First-principles data

Si3N4 on the polar faces of Al0.25Ga0.75N, Si atom (bonded to 3 N at 1.71 to 1.79 Å and 1 Se at 2.27 Å; bonded to the added Se; 2.1 Å into the amorphous Si3N4 from the interface at the metal face (0001) of Al0.25Ga0.75N) at an N dangling bond (backed by two Si and one Al) with Se in place of the N (charge 0; 1.4 Å into the amorphous Si3N4 from the interface at the metal face (0001) of Al0.25Ga0.75N) in a stack; PBEsol ΔSCF on HSE06 geometries (remark: atoms' shifts narrowly missed their lab check; one small model of the interface; the frozen core made Si's shifts 12% too large in test molecules); Si 2p chemical shift from the average binding energy in the bulk-like region of the amorphous Si$_3$N$_4$ in the absence of the defect -0.26 eV; Si 2p ΔBE (initial-state part, ref. mean BE inside a-Si$_3$N$_4$ without the defect) 0.04 eV; ΔBE(Si 2p), final-state component, w.r.t. avg. BE inside defect-free a-Si$_3$N$_4$ -0.30 eV
SiO$_2$ film on Si$_3$N$_4$, Si atom (bonded to 4 O at 1.58 to 1.80 Å; 2.7 Å from the defect's centre; 3.3 Å into the amorphous SiO2 from the interface) at an O vacancy (charge +2; 5.2 Å into the amorphous SiO2 from the interface) in a stack; PBEsol ΔSCF on HSE06 geometries (remark: atoms' shifts narrowly missed their lab check; one small model of the interface; the frozen core made Si's shifts 12% too large in test molecules; not converged with the cell's size); Si 2p BE shift vs. the same atom without the defect 1.60 eV; initial-state contribution to the Si 2p core-level shift relative to the same atom without the defect 1.84 eV
silicon, Se$_{Si}$–Te$_{Si}$ center, charge 0, atom: Si with 3 Si at 2.33 to 2.34 Å and 1 Te at 2.57 Å, 2.6 Å from the defect; PBEsol ΔSCF on r²SCAN geometries (remark: such values missed their lab check; one k-point can split like atoms by about 0.3 eV; the frozen core may make Si's shifts 10 to 20% too large; less sure, as charge may have moved towards the hole); E$_B$(Si 2p) − E$_B$(Si 2p, perfect crystal) 0.32 eV
SiO2 on the polar faces of GaN, Si atom (bonded to 3 O at 1.63 to 1.64 Å and 1 Si at 2.37 Å; 1.4 Å from the defect's centre; 2.6 Å into the amorphous SiO2 from the interface at the Ga face (0001) of GaN) at an O vacancy (charge 0; 2.5 Å into the amorphous SiO2 from the interface at the Ga face (0001) of GaN) in a stack; HSE06 ΔSCF (remark: atoms' shifts narrowly missed their lab check; one small model of the interface; the frozen core made Si's shifts 12% too large in test molecules); Si 2p chemical shift from the average binding energy in the bulk-like region of the amorphous SiO$_2$ in the absence of the defect -1.17 eV
SiO$_2$/4H-SiC(11$\bar{2}$0), Si atom (bonded to 3 O at 1.66 to 1.70 Å and 1 Si at 2.39 Å; 1.5 Å from the defect's centre; 1.9 Å into the amorphous SiO2 from the interface) at an O vacancy (charge 0; 3.1 Å into the amorphous SiO2 from the interface) in a stack; HSE06 ΔSCF (remark: atoms' shifts narrowly missed their lab check; one small model of the interface; the frozen core made Si's shifts 12% too large in test molecules); Si 2p BE shift vs. the same atom without the defect -0.61 eV
m-phase HfO$_2$(001) on an amorphous SiO$_2$ layer, Si atom (bonded to 4 O at 1.59 to 1.67 Å; 2.3 Å from the defect's centre; 0.9 Å into the amorphous SiO2 from the interface) at interstitial H (charge +1; 1.7 Å into the amorphous SiO2 from the interface) in a stack; r²SCAN ΔSCF on HSE06 geometries (remark: atoms' shifts narrowly missed their lab check; one small model of the interface; the frozen core made Si's shifts 12% too large in test molecules); Si 2p chemical shift from the average binding energy in the bulk-like region of the amorphous SiO$_2$ in the absence of the defect 0.31 eV
SiO$_2$/Si(001) stack (structure 3), Si atom (bonded to 4 Si at 2.39 to 2.56 Å; 1.9 Å from the defect's centre; 3.5 Å into the Si from the interface) at a Si vacancy with added H (charge +1; 3.1 Å into the Si from the interface) in a stack; r²SCAN ΔSCF on HSE06 geometries (remark: atoms' shifts narrowly missed their lab check; one small model of the interface; atoms move off their sites; the frozen core made Si's shifts 12% too large in test molecules); Si 2p XPS chemical shift from the mean binding energy inside the defect-free silicon 0.38 eV
SiO$_2$/Si$_{0.75}$Ge$_{0.25}$(001) strained to Si, Si atom (bonded to 1 H at 1.47 Å, 2 O at 1.62 to 1.76 Å and 1 Si at 2.31 Å; bonded to the added H; 0.2 Å into the Si0.75Ge0.25 from the interface) at interstitial H (charge +1; 0.4 Å into the amorphous SiO2 from the interface) in a stack; HSE06 ΔSCF (remark: atoms' shifts narrowly missed their lab check; one small model of the interface; the alloy is an ordered stand-in; includes a wider rearrangement of the stack; the frozen core made Si's shifts 12% too large in test molecules); Si 2p BE shift vs. the same atom without the defect 0.64 eV